First-principles data

compound	symmetry	case	functional	remark	result
D03 Fe3Ga	Fm-3m	Cu substituting for Fe (next to 8 Fe), 1 in 24	r²SCAN+rVV10	doubtful	total spin magnetic moment of the cell 58.32 Bohr magnetons
MgCrGaS4	Imma	Sb substituting for S (next to 1 Cr, 2 Ga and 1 Mg), 1 in 16	N12	doubtful: the moment doesn't fit the electron count, so bands are partly filled on this k-mesh	total spin magnetic moment of the cell 11.67 Bohr magnetons; highest spin magnetic moment among all atomic sites 2.797 Bohr magnetons
zirconium germanate (ZrGeO4)	C2/c	substitutional Na impurity at the Zr site (Na_Zr), 1 in 4	DFT (r2SCAN)	-	total spin magnetic moment of the cell 2.999 Bohr magnetons; highest spin magnetic moment among all atomic sites 0.561 Bohr magnetons
CuAu-ordered copper aluminum disulfide	-	substitutional Co impurity at the Cu site (Co_Cu), 1 in 16	DFT (PBEsol)	-	total spin magnetic moment of the cell 2 Bohr magnetons; highest spin magnetic moment among all atomic sites 1.545 Bohr magnetons
Cs3KAu2P2	Pm	neutral Au vacancy, 32-atom cell	DFT (r2SCAN)	doubtful: the moment doesn't fit the electron count, so bands are partly filled on this k-mesh	total spin magnetic moment of the cell 0.813 Bohr magnetons; highest spin magnetic moment among all atomic sites 0.149 Bohr magnetons
Pd2 Se3	-	neutral missing Pd atom (V_Pd) in a sheet, 20-atom cell	HLE16	doubtful	total spin magnetic moment of the cell 1.999 Bohr magnetons
tetragonal SiS2	I-42d	Zn substituting for Si, 1 in 8	DFT (PBEsol)	-	total spin magnetic moment of the cell 2 Bohr magnetons; highest spin magnetic moment among all atomic sites 0.164 Bohr magnetons
Ge1 O8 Si2 Zn2	C2/m	substitutional Sb impurity at the Si site (Sb_Si), 16.7% Sb	DFT (PBEsol)	-	total spin magnetic moment of the cell 0.926 Bohr magnetons; highest spin magnetic moment among all atomic sites 0.183 Bohr magnetons